Ag2CuNi4Co5 [Cm]
functional: DFT (r2SCAN)
atomic volume: 11.9 Å^3/atom

YbHO2 [P21/m]
functional: hybrid DFT (HSE06)
remark: 4f levels left out
computed bandgap energy: 5.80 eV